| Crystal | System | Functional | Result |
|---|---|---|---|
| gas-phase reaction SiHCl3 + HBr → SiHBrCl2 + HCl | - | ωB97X-D3(BJ) | Si-Cl distance (reacting bond in the first reactant) 2.03 Å; Si-Cl Mayer bond order (reacting bond in the first reactant) 1.22; Hirshfeld charge on the Si in the first reactant 0.35 e; H-Br distance (reacting bond in the second reactant) 1.42 Å; H-Br Mayer bond order (reacting bond in the second reactant) 0.99 |
| the reactant complex of the gas-phase ligand exchange InCl3 + SiH(CH3)3 → InHCl2 + SiCl(CH3)3 | singlet | ωB97X-D3(BJ) | Si-Cl distance (bond that the reaction forms) 3.83 Å; Si-Cl Mayer bond order (bond that the reaction forms) 0.02 |
| gas-phase reaction Si(CH3)3(OCH3) + SiCl(OSiH3)3 → SiCl(CH3)3 + Si(OCH3)(OSiH3)3 | second reactant: a molecular model of a chloride; surface modeled: silica | ωB97X-D3(BJ) | Si-Cl distance (new bond in the first product) 2.08 Å; Si-Cl Mayer bond order (new bond in the first product) 1.09; Hirshfeld charge on the Si in the first product 0.39 e; Si-O distance (new bond in the second product) 1.62 Å; Si-O Mayer bond order (new bond in the second product) 1.24; Hirshfeld charge on the Si at the reaction site in the second product 0.60 e |
| TiH(CH3)Cl2 + SiH4 → TiH2(CH3)Cl + SiH3Cl ligand-exchange transition state in the gas phase | singlet-state reaction | ωB97X-D3(BJ) | Si-Cl distance (forming bond) 2.15 Å; Si-Cl Mayer bond order (forming bond) 0.84 |